Relaxed structures from a DFT study of Ga on Ta's site at the ⟨100⟩ edge dislocation in Ta (Im-3m)

They can include metastable forms and reference structures, such as a clean host or a free molecule. Learned potentials proposed many of the starting structures, and made any amorphous part.

The defect in the dipole's cell (GaTa407), relaxed in PBEsol with the first 198 atoms held:
408
Lattice="28.0768 0 0 0.112 27.8346 2.3206 0 0 9.2825" pbc="T T T"
Ta 1.74 1.215 2.318
Ta 12.309 1.242 2.318
Ta 5.327 1.472 2.318
Ta 8.729 1.502 2.318
Ta 17.715 3.101 2.318
Ta 21.093 3.052 2.319
Ta 24.468 3.122 2.318
Ta 14.313 3.249 2.318
Ta 27.883 3.274 2.318
Ta 3.347 3.497 2.319
Ta 10.697 3.538 2.317
Ta 7.019 3.828 2.317
Ta 16.106 5.436 2.319
Ta 19.435 5.353 2.319
Ta 22.764 5.365 2.319
Ta 26.097 5.458 2.318
Ta 1.37 5.593 2.318
Ta 12.763 5.572 2.317
Ta 4.778 5.749 2.321
Ta 9.258 5.774 2.313
Ta 17.836 7.697 2.318
Ta 21.106 7.659 2.319
Ta 24.381 7.711 2.319
Ta 14.589 7.81 2.318
Ta 27.636 7.831 2.318
Ta 2.739 8.019 2.319
Ta 11.427 8.005 2.315
Ta 5.71 8.284 2.317
Ta 8.484 8.375 2.315
Ta 0.963 10.323 2.319
Ta 13.211 10.316 2.317
Ta 4.005 10.595 2.318
Ta 10.188 10.617 2.316
Ta 7.082 10.804 2.316
Ta 5.515 13.109 2.318
Ta 8.672 13.114 2.316
Ta 3.933 15.4 2.317
Ta 10.266 15.406 2.318
Ta 7.101 15.495 2.317
Ta 5.497 17.825 2.317
Ta 8.721 17.83 2.318
Ta 7.118 20.176 2.318
Ta 5.461 22.47 2.318
Ta 8.789 22.482 2.318
Ta 3.756 24.713 2.319
Ta 10.51 24.734 2.319
Ta 7.131 24.783 2.318
Ta 1.984 26.882 2.318
Ta 12.273 26.921 2.318
Ta 5.442 27.041 2.318
Ta 8.841 27.06 2.318
Ta 14.161 1.058 4.639
Ta 28.016 1.079 4.639
Ta 3.553 1.359 4.638
Ta 10.469 1.425 4.638
Ta 7.043 1.525 4.638
Ta 19.401 3.06 4.639
Ta 22.783 3.075 4.639
Ta 16.023 3.164 4.639
Ta 26.164 3.188 4.639
Ta 1.551 3.376 4.639
Ta 12.562 3.352 4.638
Ta 5.207 3.688 4.639
Ta 8.789 3.801 4.638
Ta 21.1 5.344 4.639
Ta 17.769 5.387 4.64
Ta 24.431 5.407 4.639
Ta 14.436 5.5 4.639
Ta 27.765 5.52 4.638
Ta 11.097 5.629 4.637
Ta 3.053 5.663 4.64
Ta 6.778 5.936 4.645
Ta 16.206 7.748 4.639
Ta 19.47 7.666 4.639
Ta 22.744 7.674 4.64
Ta 26.014 7.767 4.639
Ta 1.161 7.909 4.639
Ta 12.992 7.902 4.637
Ta 4.266 8.111 4.638
Ta 9.918 8.076 4.635
Ta 7.119 8.6 4.637
Ta 2.487 10.444 4.639
Ta 11.692 10.442 4.636
Ta 5.509 10.768 4.638
Ta 8.679 10.779 4.637
Ta 3.943 13.016 4.638
Ta 10.246 13.026 4.637
Ta 7.096 13.143 4.637
Ta 5.514 15.464 4.637
Ta 8.687 15.472 4.638
Ta 7.109 17.841 4.638
Ta 5.48 20.161 4.638
Ta 8.754 20.169 4.639
Ta 7.124 22.491 4.639
Ta 5.441 24.76 4.639
Ta 8.823 24.775 4.639
Ta 3.726 26.98 4.638
Ta 10.546 27.007 4.639
Ta 7.143 27.07 4.639
Ta 1.74 1.215 6.959
Ta 12.309 1.242 6.959
Ta 5.327 1.472 6.959
Ta 8.729 1.501 6.959
Ta 17.715 3.101 6.96
Ta 21.093 3.052 6.96
Ta 24.468 3.122 6.959
Ta 14.313 3.249 6.96
Ta 27.883 3.274 6.959
Ta 3.347 3.497 6.96
Ta 10.697 3.538 6.958
Ta 7.019 3.828 6.959
Ta 16.106 5.436 6.96
Ta 19.435 5.353 6.96
Ta 22.764 5.365 6.96
Ta 26.097 5.458 6.959
Ta 1.37 5.593 6.959
Ta 12.763 5.572 6.958
Ta 4.778 5.749 6.962
Ta 9.258 5.774 6.954
Ta 17.836 7.697 6.96
Ta 21.106 7.659 6.961
Ta 24.381 7.711 6.96
Ta 14.589 7.81 6.959
Ta 27.636 7.831 6.959
Ta 2.739 8.019 6.96
Ta 11.427 8.005 6.956
Ta 5.71 8.284 6.958
Ta 8.484 8.375 6.956
Ta 0.963 10.323 6.96
Ta 13.211 10.316 6.958
Ta 4.005 10.595 6.959
Ta 10.188 10.617 6.957
Ta 7.082 10.804 6.958
Ta 5.515 13.109 6.959
Ta 8.672 13.114 6.957
Ta 3.933 15.4 6.958
Ta 10.266 15.406 6.959
Ta 7.101 15.495 6.958
Ta 5.497 17.825 6.958
Ta 8.721 17.83 6.959
Ta 7.118 20.176 6.959
Ta 5.461 22.47 6.96
Ta 8.789 22.482 6.959
Ta 3.756 24.713 6.96
Ta 10.51 24.734 6.96
Ta 7.131 24.783 6.959
Ta 1.984 26.882 6.959
Ta 12.273 26.921 6.959
Ta 5.442 27.041 6.959
Ta 8.841 27.06 6.96
Ta 14.162 1.058 9.28
Ta 28.016 1.079 9.28
Ta 3.553 1.359 9.279
Ta 10.469 1.425 9.279
Ta 7.043 1.525 9.279
Ta 19.401 3.06 9.28
Ta 22.783 3.075 9.28
Ta 16.023 3.164 9.28
Ta 26.164 3.188 9.28
Ta 1.551 3.376 9.28
Ta 12.562 3.352 9.279
Ta 5.206 3.688 9.28
Ta 8.789 3.801 9.279
Ta 21.1 5.343 9.28
Ta 17.769 5.387 9.281
Ta 24.431 5.407 9.279
Ta 14.436 5.5 9.28
Ta 27.765 5.52 9.279
Ta 11.097 5.629 9.277
Ta 3.053 5.663 9.281
Ta 6.778 5.936 9.285
Ta 16.206 7.748 9.28
Ta 19.47 7.666 9.28
Ta 22.744 7.674 9.281
Ta 26.014 7.767 9.28
Ta 1.161 7.909 9.28
Ta 12.992 7.902 9.277
Ta 4.266 8.111 9.279
Ta 9.918 8.076 9.276
Ta 7.119 8.6 9.277
Ta 2.487 10.444 9.28
Ta 11.692 10.442 9.277
Ta 5.509 10.768 9.279
Ta 8.679 10.779 9.277
Ta 3.943 13.016 9.279
Ta 10.246 13.026 9.278
Ta 7.096 13.143 9.278
Ta 5.514 15.464 9.278
Ta 8.687 15.472 9.279
Ta 7.109 17.841 9.278
Ta 5.48 20.161 9.279
Ta 8.754 20.169 9.28
Ta 7.125 22.491 9.279
Ta 5.441 24.76 9.28
Ta 8.823 24.775 9.28
Ta 3.726 26.98 9.279
Ta 10.546 27.007 9.279
Ta 7.143 27.07 9.279
Ta 19.384 0.78 2.319
Ta 22.786 0.795 2.319
Ta 15.947 0.916 2.319
Ta 26.24 0.951 2.319
Ta 19.504 10.004 2.318
Ta 22.728 10.01 2.32
Ta 16.316 10.116 2.318
Ta 25.923 10.127 2.32
Ta 21.125 12.342 2.321
Ta 17.96 12.427 2.322
Ta 24.292 12.437 2.324
Ta 14.851 12.637 2.32
Ta 27.405 12.646 2.32
Ta 2.404 12.885 2.319
Ta 11.786 12.892 2.318
Ta 19.553 14.73 2.313
Ta 22.708 14.739 2.313
Ta 16.441 14.939 2.321
Ta 25.817 14.954 2.323
Ta 0.814 15.201 2.321
Ta 13.375 15.202 2.319
Ta 21.143 17.046 2.305
Ta 18.053 17.216 2.315
Ta 24.195 17.252 2.316
Ta 15.024 17.519 2.317
Ta 27.242 17.519 2.317
Ta 2.296 17.71 2.318
Ta 11.911 17.721 2.319
Ta 19.759 19.463 2.266
Ta 22.464 19.581 2.294
Ta 16.825 19.825 2.305
Ta 25.448 19.822 2.306
Ta 0.575 20.004 2.317
Ta 13.649 20.025 2.317
Ta 3.84 20.123 2.319
Ta 10.392 20.138 2.319
Ta 23.406 22.08 2.286
Ta 26.84 22.235 2.315
Ta 15.482 22.255 2.309
Ta 2.122 22.375 2.32
Ta 12.126 22.398 2.316
Ta 21.198 24.018 2.304
Ta 17.541 24.285 2.315
Ta 24.864 24.328 2.304
Ta 0.335 24.557 2.319
Ta 13.925 24.581 2.315
Ta 19.492 26.34 2.322
Ta 22.896 26.361 2.314
Ta 15.919 26.588 2.317
Ta 26.481 26.615 2.314
Ta 19.014 22.039 2.383
Ta 17.675 0.831 4.64
Ta 21.084 0.768 4.641
Ta 24.499 0.854 4.643
Ta 17.904 10.048 4.639
Ta 21.115 9.997 4.641
Ta 24.33 10.06 4.641
Ta 14.75 10.208 4.638
Ta 27.495 10.219 4.64
Ta 19.537 12.366 4.64
Ta 22.712 12.375 4.641
Ta 16.397 12.521 4.639
Ta 25.856 12.532 4.64
Ta 0.866 12.766 4.639
Ta 13.317 12.762 4.638
Ta 21.13 14.697 4.641
Ta 17.992 14.814 4.641
Ta 24.267 14.832 4.639
Ta 14.916 15.077 4.639
Ta 27.348 15.08 4.64
Ta 2.364 15.313 4.638
Ta 11.831 15.319 4.639
Ta 19.561 17.078 4.64
Ta 22.692 17.099 4.64
Ta 16.547 17.384 4.641
Ta 25.713 17.393 4.639
Ta 0.712 17.624 4.639
Ta 13.487 17.63 4.639
Ta 3.889 17.782 4.637
Ta 10.326 17.792 4.639
Ta 21.072 19.306 4.642
Ta 18.292 19.735 4.642
Ta 23.941 19.729 4.639
Ta 15.247 19.929 4.642
Ta 27.036 19.928 4.638
Ta 2.197 20.068 4.639
Ta 12.031 20.087 4.639
Ta 21.497 21.941 4.628
Ta 17.13 22.201 4.641
Ta 25.149 22.173 4.638
Ta 0.445 22.311 4.639
Ta 13.799 22.331 4.639
Ta 3.788 22.425 4.639
Ta 10.461 22.447 4.638
Ta 19.436 24.062 4.639
Ta 23.038 24.162 4.639
Ta 15.676 24.477 4.639
Ta 26.652 24.451 4.639
Ta 2.055 24.644 4.639
Ta 12.207 24.667 4.638
Ta 21.187 26.323 4.64
Ta 17.747 26.419 4.639
Ta 24.675 26.478 4.64
Ta 0.201 26.751 4.639
Ta 14.067 26.771 4.638
Ta 19.018 22.037 6.901
Ta 19.383 0.778 6.96
Ta 22.787 0.793 6.96
Ta 15.945 0.915 6.96
Ta 26.237 0.949 6.96
Ta 19.504 10.004 6.961
Ta 22.728 10.01 6.962
Ta 16.315 10.115 6.958
Ta 25.922 10.128 6.96
Ta 21.125 12.342 6.96
Ta 17.96 12.427 6.957
Ta 24.291 12.437 6.958
Ta 14.851 12.637 6.957
Ta 27.404 12.645 6.958
Ta 2.404 12.884 6.958
Ta 11.786 12.892 6.957
Ta 19.554 14.729 6.969
Ta 22.709 14.74 6.966
Ta 16.441 14.939 6.959
Ta 25.817 14.955 6.957
Ta 0.816 15.201 6.958
Ta 13.376 15.202 6.958
Ta 21.143 17.046 6.976
Ta 18.053 17.214 6.966
Ta 24.196 17.254 6.963
Ta 15.025 17.519 6.964
Ta 27.242 17.519 6.962
Ta 2.296 17.71 6.957
Ta 11.912 17.72 6.96
Ta 19.757 19.461 7.022
Ta 22.462 19.58 6.987
Ta 16.826 19.825 6.979
Ta 25.447 19.822 6.97
Ta 0.575 20.004 6.96
Ta 13.649 20.025 6.963
Ta 3.84 20.123 6.958
Ta 10.392 20.139 6.959
Ta 23.403 22.08 6.984
Ta 26.84 22.235 6.962
Ta 15.482 22.256 6.971
Ta 2.122 22.375 6.96
Ta 12.126 22.398 6.96
Ta 21.197 24.018 6.974
Ta 17.543 24.285 6.964
Ta 24.863 24.327 6.973
Ta 0.334 24.557 6.959
Ta 13.925 24.581 6.962
Ta 19.492 26.34 6.957
Ta 22.896 26.361 6.965
Ta 15.919 26.588 6.961
Ta 26.48 26.615 6.964
Ta 17.675 0.831 9.28
Ta 21.084 0.768 9.279
Ta 24.499 0.854 9.278
Ta 17.901 10.043 9.28
Ta 21.116 9.994 9.282
Ta 24.333 10.054 9.282
Ta 14.748 10.206 9.28
Ta 27.496 10.217 9.281
Ta 19.538 12.36 9.281
Ta 22.712 12.367 9.282
Ta 16.392 12.515 9.28
Ta 25.862 12.525 9.281
Ta 0.869 12.763 9.28
Ta 13.312 12.758 9.279
Ta 21.132 14.678 9.282
Ta 17.967 14.784 9.281
Ta 24.297 14.794 9.281
Ta 14.907 15.077 9.28
Ta 27.356 15.083 9.28
Ta 2.363 15.313 9.28
Ta 11.83 15.318 9.279
Ta 19.542 17.03 9.281
Ta 22.732 17.039 9.281
Ta 16.543 17.384 9.282
Ta 25.715 17.401 9.28
Ta 0.72 17.625 9.279
Ta 13.479 17.63 9.281
Ta 3.891 17.78 9.278
Ta 10.323 17.791 9.28
Ga 21.14 19.152 9.284
Ta 18.368 19.697 9.284
Ta 23.891 19.702 9.28
Ta 15.243 19.934 9.282
Ta 27.055 19.926 9.28
Ta 2.207 20.068 9.28
Ta 12.024 20.089 9.28
Ta 21.214 21.81 9.271
Ta 25.164 22.147 9.278
Ta 17.198 22.166 9.281
Ta 0.455 22.311 9.28
Ta 13.803 22.334 9.28
Ta 3.791 22.427 9.28
Ta 10.458 22.449 9.279
Ta 19.427 24.045 9.28
Ta 22.953 24.093 9.28
Ta 15.701 24.457 9.28
Ta 26.674 24.453 9.281
Ta 2.06 24.646 9.28
Ta 12.207 24.67 9.28
Ta 21.183 26.308 9.281
Ta 17.75 26.417 9.281
Ta 24.658 26.453 9.281
Ta 0.208 26.754 9.28
Ta 14.07 26.767 9.28

The defect in the dipole's cell (GaTa407), relaxed in PBEsol with the first 198 atoms held:
408
Lattice="28.0768 0 0 0.112 27.8346 2.3206 0 0 9.2825" pbc="T T T"
Ta 26.24 0.953 2.319
Ta 1.74 1.215 2.318
Ta 12.309 1.242 2.318
Ta 5.327 1.472 2.318
Ta 8.729 1.502 2.318
Ta 17.715 3.101 2.318
Ta 21.093 3.052 2.319
Ta 24.468 3.122 2.318
Ta 14.313 3.249 2.318
Ta 27.883 3.274 2.318
Ta 3.347 3.497 2.319
Ta 10.697 3.538 2.317
Ta 7.019 3.828 2.317
Ta 16.106 5.436 2.319
Ta 19.435 5.353 2.319
Ta 22.764 5.365 2.319
Ta 26.097 5.458 2.318
Ta 1.37 5.593 2.318
Ta 12.763 5.572 2.317
Ta 4.778 5.749 2.321
Ta 9.258 5.774 2.313
Ta 17.836 7.697 2.318
Ta 21.106 7.659 2.319
Ta 24.381 7.711 2.319
Ta 14.589 7.81 2.318
Ta 27.636 7.831 2.318
Ta 2.739 8.019 2.319
Ta 11.427 8.005 2.315
Ta 5.71 8.284 2.317
Ta 8.484 8.375 2.315
Ta 0.963 10.323 2.319
Ta 4.005 10.595 2.318
Ta 10.188 10.617 2.316
Ta 7.082 10.804 2.316
Ta 2.404 12.882 2.318
Ta 5.515 13.109 2.318
Ta 8.672 13.114 2.316
Ta 3.933 15.4 2.317
Ta 7.101 15.495 2.317
Ta 5.497 17.825 2.317
Ta 3.844 20.124 2.318
Ta 7.118 20.176 2.318
Ta 5.461 22.47 2.318
Ta 3.756 24.713 2.319
Ta 7.131 24.783 2.318
Ta 1.984 26.882 2.318
Ta 5.442 27.041 2.318
Ta 8.841 27.06 2.318
Ta 28.016 1.079 4.639
Ta 3.553 1.359 4.638
Ta 10.469 1.425 4.638
Ta 7.043 1.525 4.638
Ta 19.401 3.06 4.639
Ta 22.783 3.075 4.639
Ta 16.023 3.164 4.639
Ta 26.164 3.188 4.639
Ta 1.551 3.376 4.639
Ta 12.562 3.352 4.638
Ta 5.207 3.688 4.639
Ta 8.789 3.801 4.638
Ta 21.1 5.344 4.639
Ta 17.769 5.387 4.64
Ta 24.431 5.407 4.639
Ta 14.436 5.5 4.639
Ta 27.765 5.52 4.638
Ta 11.097 5.629 4.637
Ta 3.053 5.663 4.64
Ta 6.778 5.936 4.645
Ta 16.206 7.748 4.639
Ta 19.47 7.666 4.639
Ta 22.744 7.674 4.64
Ta 26.014 7.767 4.639
Ta 1.161 7.909 4.639
Ta 12.992 7.902 4.637
Ta 4.266 8.111 4.638
Ta 9.918 8.076 4.635
Ta 7.119 8.6 4.637
Ta 27.495 10.216 4.64
Ta 2.487 10.444 4.639
Ta 11.692 10.442 4.636
Ta 5.509 10.768 4.638
Ta 8.679 10.779 4.637
Ta 3.943 13.016 4.638
Ta 7.096 13.143 4.637
Ta 2.367 15.309 4.639
Ta 5.514 15.464 4.637
Ta 8.687 15.472 4.638
Ta 3.894 17.779 4.637
Ta 7.109 17.841 4.638
Ta 5.48 20.161 4.638
Ta 3.793 22.427 4.64
Ta 7.124 22.491 4.639
Ta 2.06 24.647 4.64
Ta 5.441 24.76 4.639
Ta 8.823 24.775 4.639
Ta 0.208 26.756 4.639
Ta 3.726 26.98 4.638
Ta 10.546 27.007 4.639
Ta 7.143 27.07 4.639
Ta 26.24 0.953 6.96
Ta 1.74 1.215 6.959
Ta 12.309 1.242 6.959
Ta 5.327 1.472 6.959
Ta 8.729 1.501 6.959
Ta 17.715 3.101 6.96
Ta 21.093 3.052 6.96
Ta 24.468 3.122 6.959
Ta 14.313 3.249 6.96
Ta 27.883 3.274 6.959
Ta 3.347 3.497 6.96
Ta 10.697 3.538 6.958
Ta 7.019 3.828 6.959
Ta 16.106 5.436 6.96
Ta 19.435 5.353 6.96
Ta 22.764 5.365 6.96
Ta 26.097 5.458 6.959
Ta 1.37 5.593 6.959
Ta 12.763 5.572 6.958
Ta 4.778 5.749 6.962
Ta 9.258 5.774 6.954
Ta 17.836 7.697 6.96
Ta 21.106 7.659 6.961
Ta 24.381 7.711 6.96
Ta 14.589 7.81 6.959
Ta 27.636 7.831 6.959
Ta 2.739 8.019 6.96
Ta 11.427 8.005 6.956
Ta 5.71 8.284 6.958
Ta 8.484 8.375 6.956
Ta 0.963 10.323 6.96
Ta 4.005 10.595 6.959
Ta 10.188 10.617 6.957
Ta 7.082 10.804 6.958
Ta 2.404 12.882 6.959
Ta 5.515 13.109 6.959
Ta 8.672 13.114 6.957
Ta 3.933 15.4 6.958
Ta 7.101 15.495 6.958
Ta 5.497 17.825 6.958
Ta 3.844 20.124 6.959
Ta 7.118 20.176 6.959
Ta 5.461 22.47 6.96
Ta 3.756 24.713 6.96
Ta 7.131 24.783 6.959
Ta 1.984 26.882 6.959
Ta 5.442 27.041 6.959
Ta 8.841 27.06 6.96
Ta 28.016 1.079 9.28
Ta 3.553 1.359 9.279
Ta 10.469 1.425 9.279
Ta 7.043 1.525 9.279
Ta 19.401 3.06 9.28
Ta 22.783 3.075 9.28
Ta 16.023 3.164 9.28
Ta 26.164 3.188 9.28
Ta 1.551 3.376 9.28
Ta 12.562 3.352 9.279
Ta 5.206 3.688 9.28
Ta 8.789 3.801 9.279
Ta 21.1 5.343 9.28
Ta 17.769 5.387 9.281
Ta 24.431 5.407 9.279
Ta 14.436 5.5 9.28
Ta 27.765 5.52 9.279
Ta 11.097 5.629 9.277
Ta 3.053 5.663 9.281
Ta 6.778 5.936 9.285
Ta 16.206 7.748 9.28
Ta 19.47 7.666 9.28
Ta 22.744 7.674 9.281
Ta 26.014 7.767 9.28
Ta 1.161 7.909 9.28
Ta 12.992 7.902 9.277
Ta 4.266 8.111 9.279
Ta 9.918 8.076 9.276
Ta 7.119 8.6 9.277
Ta 27.495 10.216 9.28
Ta 2.487 10.444 9.28
Ta 11.692 10.442 9.277
Ta 5.509 10.768 9.279
Ta 8.679 10.779 9.277
Ta 3.943 13.016 9.279
Ta 7.096 13.143 9.278
Ta 2.367 15.309 9.279
Ta 5.514 15.464 9.278
Ta 8.687 15.472 9.279
Ta 3.894 17.779 9.278
Ta 7.109 17.841 9.278
Ta 5.48 20.161 9.279
Ta 3.793 22.427 9.28
Ta 7.125 22.491 9.279
Ta 2.06 24.647 9.28
Ta 5.441 24.76 9.28
Ta 8.823 24.775 9.28
Ta 0.208 26.756 9.28
Ta 3.726 26.98 9.279
Ta 10.546 27.007 9.279
Ta 7.143 27.07 9.279
Ta 19.38 0.776 2.317
Ta 22.782 0.797 2.318
Ta 15.951 0.91 2.315
Ta 19.506 10.003 2.319
Ta 22.731 10.012 2.32
Ta 16.315 10.109 2.317
Ta 25.923 10.13 2.32
Ta 13.208 10.312 2.317
Ta 21.126 12.342 2.32
Ta 17.959 12.411 2.319
Ta 24.294 12.444 2.32
Ta 14.841 12.621 2.318
Ta 27.403 12.648 2.319
Ta 11.781 12.891 2.317
Ta 19.548 14.693 2.319
Ta 22.718 14.725 2.318
Ta 16.405 14.884 2.319
Ta 25.808 14.971 2.319
Ta 0.814 15.199 2.319
Ta 13.365 15.2 2.319
Ta 10.265 15.41 2.317
Ta 21.138 17.002 2.32
Ta 17.968 17.113 2.319
Ta 24.177 17.276 2.318
Ta 15.012 17.517 2.32
Ta 27.242 17.516 2.318
Ta 2.298 17.707 2.317
Ta 11.908 17.723 2.319
Ta 8.721 17.832 2.318
Ga 19.586 19.199 2.32
Ta 22.365 19.593 2.318
Ta 16.837 19.797 2.322
Ta 25.463 19.827 2.318
Ta 0.584 19.998 2.319
Ta 13.636 20.022 2.32
Ta 10.39 20.142 2.318
Ta 19.341 21.854 2.322
Ta 23.401 22.078 2.318
Ta 15.47 22.241 2.32
Ta 26.851 22.237 2.319
Ta 2.127 22.373 2.319
Ta 12.125 22.398 2.318
Ta 8.791 22.484 2.317
Ta 21.223 24.005 2.319
Ta 17.665 24.176 2.319
Ta 24.871 24.326 2.318
Ta 0.344 24.559 2.319
Ta 13.918 24.581 2.318
Ta 10.514 24.734 2.318
Ta 19.495 26.318 2.319
Ta 22.896 26.364 2.319
Ta 15.964 26.539 2.319
Ta 26.49 26.621 2.319
Ta 12.276 26.92 2.317
Ta 17.676 0.827 4.639
Ta 21.08 0.769 4.64
Ta 24.497 0.859 4.64
Ta 14.166 1.052 4.639
Ta 17.905 10.042 4.638
Ta 21.119 9.995 4.64
Ta 24.332 10.06 4.641
Ta 14.749 10.203 4.639
Ta 19.54 12.36 4.642
Ta 22.713 12.38 4.644
Ta 16.395 12.508 4.643
Ta 25.856 12.537 4.641
Ta 0.864 12.765 4.64
Ta 13.31 12.755 4.641
Ta 10.242 13.027 4.637
Ta 21.13 14.708 4.634
Ta 17.979 14.8 4.637
Ta 24.267 14.839 4.64
Ta 14.899 15.063 4.646
Ta 27.344 15.084 4.64
Ta 11.824 15.318 4.64
Ta 19.538 17.066 4.633
Ta 22.671 17.112 4.637
Ta 16.532 17.375 4.645
Ta 25.702 17.403 4.631
Ta 0.716 17.62 4.638
Ta 13.475 17.628 4.638
Ta 10.322 17.794 4.639
Ta 21.009 19.327 4.577
Ta 18.304 19.748 4.633
Ta 23.901 19.727 4.611
Ta 15.254 19.926 4.629
Ta 27.044 19.924 4.633
Ta 2.208 20.064 4.639
Ta 12.028 20.092 4.638
Ta 8.756 20.171 4.639
Ta 17.188 22.188 4.594
Ta 25.167 22.161 4.632
Ta 0.459 22.308 4.638
Ta 13.808 22.329 4.636
Ta 10.461 22.452 4.639
Ta 19.453 24.025 4.624
Ta 23.053 24.176 4.632
Ta 15.703 24.459 4.622
Ta 26.675 24.456 4.635
Ta 12.215 24.668 4.638
Ta 21.177 26.315 4.65
Ta 17.764 26.398 4.631
Ta 24.685 26.487 4.636
Ta 14.082 26.764 4.632
Ta 21.518 21.932 4.813
Ta 19.38 0.776 6.961
Ta 22.782 0.797 6.962
Ta 15.951 0.91 6.963
Ta 19.507 10.008 6.96
Ta 22.728 10.016 6.961
Ta 16.318 10.116 6.958
Ta 25.921 10.131 6.961
Ta 13.209 10.314 6.958
Ta 17.96 12.426 6.96
Ta 21.127 12.35 6.961
Ta 24.291 12.447 6.961
Ta 14.85 12.632 6.959
Ta 27.399 12.65 6.96
Ta 11.782 12.891 6.958
Ta 19.554 14.728 6.961
Ta 22.697 14.751 6.959
Ta 16.441 14.935 6.96
Ta 25.805 14.964 6.961
Ta 0.811 15.201 6.959
Ta 13.369 15.193 6.959
Ta 10.263 15.41 6.959
Ta 21.125 17.071 6.96
Ta 18.037 17.224 6.96
Ta 24.186 17.259 6.96
Ta 15.01 17.504 6.96
Ta 27.232 17.517 6.96
Ta 2.295 17.709 6.958
Ta 11.913 17.722 6.96
Ta 8.723 17.834 6.959
Ta 19.739 19.493 6.961
Ta 22.497 19.586 6.96
Ta 16.779 19.823 6.962
Ta 25.466 19.82 6.959
Ta 0.576 19.996 6.96
Ta 13.65 20.025 6.961
Ta 10.4 20.143 6.96
Ta 18.941 22.065 6.965
Ta 23.521 22.093 6.959
Ta 26.858 22.234 6.96
Ta 15.483 22.262 6.961
Ta 2.123 22.371 6.96
Ta 12.137 22.399 6.959
Ta 8.796 22.483 6.959
Ta 21.214 24.038 6.961
Ta 17.522 24.289 6.961
Ta 24.913 24.359 6.96
Ta 0.343 24.558 6.96
Ta 13.942 24.574 6.959
Ta 10.52 24.733 6.959
Ta 19.478 26.342 6.96
Ta 22.912 26.374 6.96
Ta 15.925 26.582 6.96
Ta 26.496 26.626 6.96
Ta 12.288 26.914 6.958
Ta 21.52 21.932 9.105
Ta 17.673 0.823 9.281
Ta 21.08 0.766 9.281
Ta 24.498 0.856 9.281
Ta 14.175 1.043 9.28
Ta 17.904 10.042 9.28
Ta 21.118 9.995 9.282
Ta 24.332 10.061 9.282
Ta 14.748 10.203 9.279
Ta 19.54 12.36 9.278
Ta 22.712 12.38 9.279
Ta 16.394 12.508 9.276
Ta 25.856 12.537 9.279
Ta 0.865 12.764 9.28
Ta 13.31 12.756 9.276
Ta 10.243 13.027 9.277
Ta 21.13 14.708 9.286
Ta 17.979 14.799 9.283
Ta 24.266 14.84 9.28
Ta 14.899 15.063 9.273
Ta 27.345 15.085 9.28
Ta 11.826 15.318 9.278
Ta 19.538 17.064 9.287
Ta 22.67 17.113 9.282
Ta 16.532 17.374 9.278
Ta 25.702 17.404 9.288
Ta 0.717 17.62 9.28
Ta 13.475 17.628 9.282
Ta 10.323 17.793 9.28
Ta 21.007 19.327 9.342
Ta 18.301 19.747 9.292
Ta 23.902 19.727 9.308
Ta 15.255 19.925 9.294
Ta 27.045 19.924 9.286
Ta 2.209 20.064 9.28
Ta 12.027 20.092 9.283
Ta 8.757 20.172 9.278
Ta 17.187 22.187 9.33
Ta 25.168 22.161 9.288
Ta 0.459 22.308 9.283
Ta 13.808 22.329 9.284
Ta 10.461 22.451 9.279
Ta 19.453 24.026 9.297
Ta 23.052 24.177 9.287
Ta 15.702 24.46 9.298
Ta 26.676 24.456 9.285
Ta 12.215 24.668 9.279
Ta 21.178 26.316 9.27
Ta 17.763 26.399 9.289
Ta 24.686 26.487 9.284
Ta 14.082 26.764 9.286
